Calculated properties

r2SCAN+rVV10 gives AuBr₂K₅O₂ (Pbam, orthorhombic) an average Bader charge of K of 0.81 e, an average Bader charge of Au of 0.09 e, an average Bader charge of O of -1.25 e and an average Bader charge of Br of -0.83 e.